DFT results

At the PET-OMat-S (machine-learned potential) level, Ti3Rh3Pt3Cu2Pd (space group P-1, triclinic) shows a bulk modulus of 207 GPa.
According to DFT (PBEsol), MgAgGaSe3 (space group Cm) has a bulk modulus of 54 GPa.
According to EAM (force field), Ti4Pd3Pt (space group Fmm2, orthorhombic) has a bulk modulus of 145 GPa.
According to DFT (PBEsol), NaSe (space group P63/mmc) has a bulk modulus of 25 GPa.
At the SevenNet-0 (machine-learned potential) level, Sn3Ge3S2Te4 (space group Cm, monoclinic) shows a bulk modulus of 22 GPa.
According to DFT (PBEsol), PdCuZnAl (space group P4mm) has a bulk modulus of 149 GPa.
According to r2SCAN meta-GGA, ordered In0.5Ga0.5As (space group P4/mmm, tetragonal) has a bulk modulus of 76 GPa.
At the HSE06 hybrid DFT level, SrAsP2 (space group P-1) shows a bulk modulus of 47 GPa.
At the PET-OMat-S (machine-learned potential) level, VPt5Ni6 (space group Immm, orthorhombic) shows a bulk modulus of 216 GPa.
According to N12, ordered Si0.5Ge0.5C (space group Pmn21, orthorhombic) has a bulk modulus of 197 GPa.
At the HSE06 hybrid DFT level, SrPdIn2Ga2 (space group Cmc21, orthorhombic) shows a bulk modulus of 55 GPa.
At the PET-MAD-S 1.6 (machine-learned potential) level, La2Pd3Pt9Sb2 (space group I4/mmm) shows a bulk modulus of 152 GPa.
According to PET-MAD-S 1.6 (machine-learned potential), Mg3La3Pt2Pd (space group P-62m) has a bulk modulus of 61 GPa.
At the DFT (PBEsol) level, Hg2Zn3SeTe4 (space group R3m, rhombohedral) shows a bulk modulus of 48 GPa.
At the PET-MAD-S 1.6 (machine-learned potential) level, ZnGeN2 (space group R3m, rhombohedral) shows a bulk modulus of 160 GPa.
According to PET-MAD-S 1.6 (machine-learned potential), InAu2Sb (space group R-3m, rhombohedral) has a bulk modulus of 80 GPa.
At the rVV10 level, Ca2HFBr2 (space group P-4m2) shows a bulk modulus of 32 GPa.
At the PET-MAD-S 1.6 (machine-learned potential) level, YScCu2Ga2 (space group P-3m1, trigonal) shows a bulk modulus of 85 GPa.
According to DFT (PBEsol), TiNiCo6 (space group Fm-3m, cubic) has a bulk modulus of 220 GPa.
At the MACE-MPA-0 (machine-learned potential) level, Ta2WC3 (space group I4/mmm) shows a bulk modulus of 400 GPa.
According to DFT (PBEsol), GaTaO4 (space group I41md, tetragonal) has a bulk modulus of 222 GPa.
According to vdW-DF, Ba3ScO (space group Pm-3m, cubic) has a bulk modulus of 31 GPa.
At the DFT (PBEsol) level, GaAl4AsSb4 (space group R3m, rhombohedral) shows a bulk modulus of 55 GPa.
According to EAM (force field), WNi6Cu5 (space group Cmmm) (remark: doubtful: it relaxed to a cell whose proportions differ from the given one's by over 8%) has a bulk modulus of 155 GPa.